Computed values

r2SCAN+rVV10 predicts that Sr12P5N2 in No. 12 has an atomic volume of 31 Å³ per atom.
DFT (r2SCAN) gives ScPuS3 in Pnma an avg. Bader charge (Sc) of 1.87 e, an avg. Bader charge (Pu) of 1.89 e and an avg. Bader charge (S) of -1.25 e.